When half-Heusler TiPtGe (F-43m, cubic) (biaxially strained by -3% in the (110) plane) is calculated with PBEsol, the theoretical lowest direct bandgap is 1.649 eV.

We ran PBEsol+SOC on LaCeIr2Ga6 (Amm2, orthorhombic) (biaxially strained by +1% in the (001) plane) and found that its density of states within about 0.2 eV of the Fermi energy is 1.286 states/eV per atom.

We ran r2SCAN+SOC on Ba2Cu (I4/mmm, tetragonal) (remark: doubtful: it includes the strain energy of another functional's geometry) and found that its formation energy is 0.04 eV per atom.

We ran PBEsol on Sr3CaS3O (P4/mmm, tetragonal) and found that its conduction-band effective mass is 0.42 m0.

We ran r2SCAN on MgZn2O3 (Imm2, orthorhombic) and found that its D_calc is 4.750 g/cm³, its average nearest-neighbor distance ⟨dNN⟩ is 1.966 Å, its cell length a is 3.234 Å, its b lattice parameter is 9.673 Å, its c-axis length is 4.539 Å and its d_min(Zn–any atom) is 1.977 Å.

We ran PBEsol on SrZnSn3 (I4mm, tetragonal) and found that its mean atomic volume is 27.0 Å3/atom.

When In2LuAlSe6 (R3, rhombohedral) is calculated with PBEsol, the bulk modulus B0 is 68 GPa.

When LaLu2In (P4/mmm, tetragonal) is calculated with r2SCAN, the bulk modulus B0 is 43 GPa.

When MgAl2O4 spinel (biaxially strained by -2.4% in the (111) plane) is calculated with PET-MAD-S 1.6+D3(BJ) (machine-learned potential), the strain-induced change in total energy is 16.02 meV/atom and the average of the two in-plane principal stresses (tension taken as positive) is -11.83 GPa.

We ran r2SCAN+SOC on IrAgCu2 (P4/mmm, tetragonal) (at 10 gigapascals) and found that its density of states within about 0.2 eV of the Fermi energy is 0.730 states/eV per atom and its Fermi velocity averaged over the Fermi surface is 3.786 10⁵ m/s.

We ran PBEsol on Pb5CdSe3Te3 (P3m1, trigonal) (remark: doubtful) and found that its average electronic part of the relative permittivity is 24.85 and its direction-averaged n(0) is 4.985.

When PbCdSn2Se4 (C2/m) (+3% biaxial strain in the (010) plane) is calculated with HSE06, the minimum optical phonon frequency ω_min at the Γ point (imaginary modes negative) is -35.49 1/cm.